Calculated properties

r2SCAN+SOC predicts that the (11-20) surface of BaSi2 in P6/mmm (16.4 Å film) (remark: doubtful) has a density of states N(E) averaged over approximately E_F ± 0.2 eV of 0.390 states/eV per atom.
DFT-PBE predicts that a slab model of the (100) surface of zirconium oxide (ZrO₂) (about 8 Å thick) has a CBM depth below vacuum of 3.57 eV.
PET-OMat-S (machine-learned potential) predicts that Ta₈CoNi₃ in P422 has a formation energy from the elements of -0.24 eV per atom.
DFT-PBE predicts that Ga6AsP2Sb3 in P31m has a crystal density of 4.944 g/cm³, a mean nearest-neighbour distance of 2.486 angstrom, a lattice parameter a of 7.207 angstrom, a lattice parameter c of 6.875 angstrom, a mean nearest-neighbour (NN) distance of arsenic for a coordination number of 4 of 2.558 angstrom and a mean nearest-neighbour (NN) distance of phosphorus for a coordination number of 4 of 2.458 angstrom.
HSE03 predicts that neutral Cu at an interstitial site in dilithium hexafluorozirconate (Li₂ZrF₆) in P3̄1m (27-atom cell) has a calculated maximum bandgap in the neighbourhood of the Fermi energy of 2.971 eV, a calculated HOMO-LUMO energy gap ΔE_HL of 1.088 eV, a total spin magnetic moment of the cell of 1 μB and a maximum local spin moment of 0.191 μB.
PW91 gives the (101̄0) surface of NiAs-type BiNi (7.1 Å film) (remark: doubtful: it includes the strain energy of another functional's geometry) a surface energy σ of 0.65 J m⁻².
DFT-PBEsol gives the (112̄0) surface of GaAlPSb in R3m (4.1 Å film) a CBM depth below vacuum of 3.79 eV.
DFT-PBEsol predicts that Th₂SiGeO₈ in I4̄m2 has a static relative permittivity of 13.9.
DFT-PBE gives YHfNi₄ in F4̄3m a formation energy from the elements of -0.40 eV per atom.
r2SCAN+rVV10 predicts that Bi₂BrI₅ in Cm (remark: doubtful: it includes the strain energy of another functional's geometry) has a formation energy from the elements of -0.85 eV per atom.
In experiments on NaCl (Fm-3m), the formation enthalpy is -411 kJ/mol (298 K, bomb calorimetry). DFT-PBE predicts that table salt (NaCl) has a formation energy from the elements of -1.85 eV per atom.
DFT-HSE06 predicts that In substituting for Mo (next to 6 S) in TaMo3S5Se3 in P3m1 (11.1% In) (remark: doubtful: differences from other cells or methods may come from unequal k-meshes, smearings or other settings) has a total spin magnetic moment of the cell of 2 μB.
DFT-PBEsol gives a slab model of the (112̄0) surface of Cd₂PCl (about 9 Å thick (on the ordered crystal's own axes), with Sb for the outermost P) an IP of 5.05 eV.
In the lab, Y2O3 (cubic, Ia-3) shows a mean surface energy of 1.66 J/m² (surface enthalpy). WC predicts that the (0001) surface of A-type Y2O3 in P-3m1 (17.7 Å film) has a surface energy σ of 0.86 J m⁻².
HSE06@PBE predicts that the (110) surface of chalcopyrite BeSnP₂ (3.8 Å film) has a calculated E_gap of 1.67 eV.
SevenNet-l3i5 (machine-learned potential) predicts that RuCoAl₂ in P4/mmm has a formation energy from the elements of -0.66 eV per atom.
DFT-PBE gives a La-for-Ba substitution in BaPt₅ in P6/mmm (under -1.5% of biaxial strain in the (0001) plane, 16.7% La) a density of states N(E) averaged over approximately E_F ± 0.4 eV of 0.722 states/eV per atom.
DFT-PBEsol gives the (110) surface of LuNiZnIn in F4̄3m (6.9 Å film) a surface energy σ of 1.21 J m⁻².
As measured, HfSe2 (P-3m1) has a = 3.748 Å (CdI2 type). PBE+D3(BJ) gives CdI2-type hafnium(IV) selenide a lattice parameter a of 3.727 angstrom and a lattice parameter c of 6.084 angstrom.
As measured, GaAs (F-43m) has a surface energy of 0.76 J/m² ((110) face, fracture surface energy). DFT (LDA) gives the (101̄0) surface of wurtzite gallium(III) arsenide (10.6 Å film) (remark: doubtful: it includes the strain energy of another functional's geometry) a surface energy σ of 0.67 J m⁻².
DFT (LDA) gives GeSi₃C₃Sn in P3m1 a density of states N(E) averaged over approximately E_F ± 0.4 eV of 0.129 states/eV per atom.
DFT-PBE predicts that the (112̄0) surface of AgCuBr₂ in R3m (6.3 Å film) has a CBM depth below vacuum of 3.89 eV.
SevenNet-0 (machine-learned potential) gives Pd₄AgCuIn₂ in Pm an average volume per atom of 16.5 A^3/atom.
DFT (LDA) predicts that a neutral Zn antisite on the Te site (site 4 of 4) in Cd₂Zn₃SeTe₄ in Cm (30-atom cell) has a calculated maximum bandgap in the neighbourhood of the Fermi energy of 0.210 eV and a calculated HOMO-LUMO energy gap ΔE_HL of 0.000 eV.
DFT-r2SCAN gives a Fe-for-vanadium substitution in Ti₂VN₃ in I4/mmm (1 in 5) a lattice parameter a of 2.983 angstrom, a lattice parameter c of 12.66 angstrom, an avg. dopant–NN distance (6 neighbors) of 2.136 angstrom and a relative change in mean atomic volume of 1.499 %.
DFT-r2SCAN predicts that a neutral In monovacancy (next to 4 As) in In₂Ga₄As₅Sb in P3m1 (36-atom cell) (remark: doubtful: the moment doesn't fit the electron count, so bands are partly filled on this k-mesh) has a total spin magnetic moment of the cell of 0.779 μB and a maximum local spin moment of 0.230 μB.
PBE0@PBE gives the (001) surface of GeSi₃ in P2/m (20.1 Å film, hydrogen-capped) a CBM depth below vacuum of 3.20 eV.
rev-vdW-DF2 gives the (100) surface of TaNbN₂ in Imm2 (8.9 Å film) a density of states N(E) averaged over approximately E_F ± 0.2 eV of 0.535 states/eV per atom.
DFT-PBEsol predicts that a neutral Te monovacancy (site 2 of 2) in Zn₄SeTe₃ in Amm2 (32-atom cell, from the pure elements) has a formation energy E_f of 3.02 eV.
MEAM (force field) predicts that the (110) surface of L10 CoNi in P4/mmm (6.9 Å film) has a surface energy σ of 1.96 J m⁻².
DFT-PBEsol gives a neutral Te monovacancy (site 3 of 4) in Cd₃Zn₃Se₂Te₄ in P3m1 (36-atom cell) a mean outward relaxation of the nearest neighbours around the defect of -0.101 angstrom and a maximum displacement of a host atom from its unrelaxed position of 0.959 angstrom.
DFT-PBEsol predicts that the (010) surface of Nb₂Cr₂CN in P2₁/m (7.6 Å film) (remark: doubtful) has a surface energy σ of 3.37 J m⁻².